According to r2SCAN, Ba<sub>2</sub>SrIn in P4mm, No. 99 has an average net Bader charge per Ba atom of 0.47 e, an average net Bader charge per Sr atom of 0.84 e and an average net Bader charge per In atom of -1.77 e.
At the r2SCAN level, CsTlPbF<sub>4</sub> in I4mm, No. 107 shows an average net Bader charge per Cs atom of 0.91 e, an average net Bader charge per Tl atom of 0.85 e, an average net Bader charge per Pb atom of 1.56 e and an average net Bader charge per F atom of -0.83 e.